DFT results

Y6In5Ga (space group C2/m), point defect v_Y⁰ (next to 2 Ga, 6 In and 6 Y), relative to the pure elements, supercell of 36 atoms by HSE06 hybrid DFT (remark: doubtful: it includes the strain energy of another functional's geometry) -> formation enthalpy 1.52 eV
Fe2Pt5Ni5 (space group C2/m), point defect v_Pt⁰ (next to 2 Fe, 7 Ni and 3 Pt), relative to the pure elements, supercell of 36 atoms by SOGGA (remark: doubtful: it includes the strain energy of another functional's geometry) -> formation enthalpy 2.48 eV
TaRu2Pt (space group P4/mmm), neutral C interstitial, 32-atom cell, from the pure elements by r2SCAN meta-GGA -> formation enthalpy 0.12 eV
Bi2SbSe3 (space group P-3m1), point defect v_Bi⁰ (site 1 of 2), relative to the pure elements, supercell of 36 atoms by rVV10 -> formation enthalpy 2.45 eV
Sr2Pt3NiAl4 (space group P-4m2), point defect v_Al⁰ (site 2 of 3), relative to the pure elements, supercell of 30 atoms by SevenNet-0 (machine-learned potential) -> formation enthalpy 1.94 eV
LaPtCu4 (space group F-43m), point defect v_Pt⁰, relative to the pure elements, supercell of 24 atoms by PET-OMat-S (machine-learned potential) -> formation enthalpy 1.82 eV
FeNi6Ge (space group P4/mmm), point defect v_Ni⁰ (next to 2 Fe, 2 Ge and 8 Ni), relative to the pure elements, supercell of 32 atoms by vdW-DF2 (remark: doubtful: it includes the strain energy of another functional's geometry) -> formation enthalpy 0.17 eV
YAgHfS4 (space group Imma), neutral Ag-on-Y antisite, 28-atom cell, from the pure elements by HSE06 hybrid DFT (remark: doubtful: it includes the strain energy of another functional's geometry) -> formation enthalpy 7.50 eV
HCrO2 (space group Cc), point defect H_i⁰, relative to the pure elements, supercell of 32 atoms by GGA-PBEsol (remark: doubtful: it relaxed to a cell whose proportions differ from the given one's by over 8%) -> formation enthalpy 1.93 eV
RbNiInCl6 (space group P312), point defect In_i⁰, relative to the pure elements, supercell of 27 atoms by DFT-LDA (remark: doubtful: it includes the strain energy of another functional's geometry) -> formation enthalpy 0.24 eV
Sc8RuCu2 (space group P-1), point defect v_Sc⁰ (next to 1 Cu and 1 Ru), relative to the pure elements, supercell of 33 atoms by BEEF-vdW (remark: doubtful: it includes the strain energy of another functional's geometry) -> formation enthalpy 1.77 eV
WInO4 (space group Cmmm), point defect v_W⁰, relative to the pure elements, supercell of 24 atoms by HSE06 hybrid DFT (remark: doubtful: it includes the strain energy of another functional's geometry) -> formation enthalpy 6.56 eV
YbCoIn5 (space group P4/mmm), neutral In vacancy (11-fold site), 28-atom cell, from the pure elements by TM (remark: doubtful: it includes the strain energy of another functional's geometry) -> formation enthalpy 1.81 eV
LiAgAl2Se4 (space group I-42m), point defect v_Al⁰, relative to the pure elements, supercell of 40 atoms by HSE06 hybrid DFT (remark: doubtful: it includes the strain energy of another functional's geometry) -> formation enthalpy 5.95 eV
InAlB2P4 (space group Pmm2), point defect In_Al⁰, relative to the pure elements, supercell of 32 atoms by GGA-PBEsol -> formation enthalpy 1.22 eV
SrMg2Sn2 (space group P4/nmm), point defect Sr_i⁰, relative to the pure elements, supercell of 30 atoms by SCAN (remark: doubtful: it includes the strain energy of another functional's geometry) -> formation enthalpy 1.88 eV
Li2PdBr6 (space group P-31m), neutral Li interstitial, 27-atom cell, from the pure elements by PET-OMat-S+D3(BJ) (machine-learned potential) -> formation enthalpy -2.58 eV
MgLa5Sc2 (space group I4mm), point defect Sc_Mg⁰, relative to the pure elements, supercell of 32 atoms by r2SCAN meta-GGA -> formation enthalpy 0.25 eV
Rh3Zn (space group I4/mmm), neutral Zn vacancy, 32-atom cell, Zn-rich by HSE06 hybrid DFT (remark: doubtful: it includes the strain energy of another functional's geometry) -> formation enthalpy 3.00 eV
MgHgS2 (space group R-3m), point defect S_i⁰, relative to the pure elements, supercell of 28 atoms by MS1 (remark: doubtful: it includes the strain energy of another functional's geometry) -> formation enthalpy 1.47 eV
TiNbMoAl5 (space group P4/mmm), point defect Al_Mo⁰, relative to the pure elements, supercell of 32 atoms by HSE06 hybrid DFT (remark: doubtful: it includes the strain energy of another functional's geometry) -> formation enthalpy -0.88 eV
Ta3In2Se6 (space group C2), point defect v_In⁰, relative to the pure elements, supercell of 33 atoms by GGA-PBEsol -> formation enthalpy 0.06 eV
Hf6NbC4N3 (space group Cm), point defect v_Hf⁰ (site 4 of 6), relative to the pure elements, supercell of 42 atoms by GGA-PBEsol -> formation enthalpy 8.86 eV
CdIn2SeTe3 (space group P1), point defect In_Se⁰, relative to the pure elements, supercell of 35 atoms by BEEF-vdW (remark: doubtful: it includes the strain energy of another functional's geometry) -> formation enthalpy 2.26 eV